DFT (LDA) gives CrMnO4 in Cmmm (at 5 GPa) a density of states within about 0.2 eV of the Fermi level of 0.481 states/eV per atom, a spin polarisation near the Fermi level of -56.10 % and a largest spin moment on one atom of 2.008 μB.
DFT (LDA) predicts that Zr3Ag3Sn2 in P4mm has a density of states within about 0.2 eV of the Fermi level of 0.421 states/eV per atom.
r2SCAN+SOC gives Ba6AgIn in P-6m2 (at 0.5 GPa) a density of states within about 0.2 eV of the Fermi level of 1.292 states/eV per atom.
PBE+D3(BJ) gives VS2 in P-3m1 a density of states within about 0.2 eV of the Fermi level of 0.685 states/eV per atom, a mean Fermi velocity of 3.406 10⁵ m/s, a shear modulus (Hill average) of 44.59 GPa, a Young's modulus (Hill average) of 105.3 GPa, an elastic constant C11 of 196.3 GPa and an elastic constant C12 of 30.95 GPa.
PBE+D2 predicts that Ti2Mo2CN3 in Imm2 (+6.75% shear strain between [001] and [100]) has a density of states within about 0.2 eV of the Fermi level of 0.365 states/eV per atom.
DFT-PBEsol gives Sb3AgSn in Cm a density of states within about 0.2 eV of the Fermi level of 0.488 states/eV per atom.
DFT-PBE predicts that HfTaSnS6 in P3m1 has a density of states within about 0.2 eV of the Fermi level of 0.257 states/eV per atom.
DFT-PBE predicts that RuRhAl2 in P4/mmm (-1% uniaxial strain along [110]) has a density of states within about 0.2 eV of the Fermi level of 0.427 states/eV per atom, a mean Fermi velocity of 5.288 10⁵ m/s, an energy relative to the unstrained cell of 1.212 meV/atom and a uniaxial stress, positive in tension of -2.955 GPa.
DFT-PBE gives CrNbCN in R3m (remark: doubtful) a density of states within about 0.2 eV of the Fermi level of 0.306 states/eV per atom, a mean Fermi velocity of 4.010 10⁵ m/s and a spin polarisation near the Fermi level of -25.61 %.
DFT-PBE predicts that TiNbAl4 in F222 has a density of states within about 0.2 eV of the Fermi level of 1.036 states/eV per atom, a spin polarisation near the Fermi level of 11.49 % and a largest spin moment on one atom of 0.321 μB.
optB88-vdW predicts that A15 Nb3Sb (+2% biaxial strain in the (111) plane, other dimensions held) has a density of states within about 0.2 eV of the Fermi level of 0.659 states/eV per atom.
DFT-PBE gives CsCl-type SrCd a density of states within about 0.2 eV of the Fermi level of 0.734 states/eV per atom and a mean Fermi velocity of 5.684 10⁵ m/s.